First-principles data

We ran SevenNet-0 (machine-learned potential) on OS2Sr3 [#164] and found that its frequency of the highest optical mode at Γ in the computed cell is 298.7 cm⁻¹.
We ran HSE on BaF8Pb2Ra [#123] and found that its frequency of the highest optical mode at Γ in the computed cell is 325.1 cm⁻¹ and its energy of mixing ΔE_mix (reference states: BaRa3F8 and BaPb3F8, both in space group Pm-3m) is 9.098 meV atom⁻¹.
When AlIn3N2PAs [Cm] is calculated with PET-OMat-S (machine-learned potential), the frequency of the highest optical mode at Γ in the computed cell is 657.5 cm⁻¹ and the energy of mixing ΔE_mix (reference states: In4N2PAs and Al4N2PAs, both in space group Cm) is -38.78 meV atom⁻¹.
We ran r²SCAN on Au2K3P2Rb [#6] and found that its frequency of the highest optical mode at Γ in the computed cell is 314.4 cm⁻¹.